Computed values

- hydrogen interstitial near the heterointerface of an amorphous HfO2 film on amorphous InGaZnO4, 0.5 Å into the amorphous HfO2 from interface 1, bonded to 1 O at charge +1, bonded to 1 In + 1 Zn at charge -1: DFT-r2SCAN (remark: one site in one model; one charge is only metastable; the same calculation in HSE06 missed its lab check) ε(+1/-1) − E_VBM, a-InGaZnO4 2.90 eV
- interstitial H near the a-SiO2/a-InGaZnO4 interface (model 2), 4.0 Å into the amorphous SiO2 from interface 2, bonded to 1 O at charge +1, bonded to 1 Si at charge -1: DFT-HSE06 (remark: one site in one model; one charge is only metastable; its depth differs with its charge; this method missed its lab check) ε(+1/0) − E_VBM, a-InGaZnO4 5.62 eV, (+1/0) charge transition level below the CBM of amorphous InGaZnO4 -3.00 eV, ε(+1/0) − E_VBM, a-SiO2 6.57 eV, (+1/0) charge transition level below the CBM of amorphous SiO2 0.90 eV, ε(+1/-1) − E_VBM, a-InGaZnO4 4.08 eV, (+1/-1) charge transition level below the CBM of amorphous InGaZnO4 -1.46 eV
- oxygen vacancy (V_O) close to the interface between amorphous Al2O3 and amorphous InGaZnO4, 1.5 Å into the amorphous InGaZnO4 from interface 1, at a site bonded to 1 Ga + 2 In: TASK (remark: one site in one model; a metastable level in HSE06; the glass itself may hold the carrier; a nearby site is lower; a lower state of another sort isn't counted; the carrier is trapped on other atoms nearby; a lower structure may be missing; the same calculation in HSE06 missed its lab check) ε(+2/+1) − E_VBM, a-InGaZnO4 1.92 eV